DFT results

compound; system; functional; remark; quadrupole coupling C_Q of ⁷¹Ga [MHz]
amorphous InGaZnO4 of low density (4.75 g/cm³); Ga atom (bonded to 4 O at 1.81 to 1.94 Å) (the higher in coupling of 2 such), defect-free, quenched sample 1; HSE06 on r2SCAN geometries; "such values missed their lab check; a learned potential made the glass"; 25.6